When Bi3LuO6 in R-3 is calculated with HSE06, the theoretical min. direct gap is 3.68 eV, the volumetric mass density is 8.68 g/cm^3 and the energy relative to competing phases is 66 meV per atom.
We ran PBEsol on Co2Cu4K2S5 in I4/mmm and found that its volumetric mass density is 4.68 g/cm^3, its energy relative to competing phases is 51 meV per atom and its electronic DOS g(E_F) is 0.38 per eV per atom.
When Mn6Ti4GeSi in P-3m1 is calculated with PBEsol, the total magnetic moment per atom is 0.00 μB/atom.
When the (10-3) surface of Cs3Hg2SnBi in P21/m is calculated with r2SCAN, the E_surf is 0.15 J/m².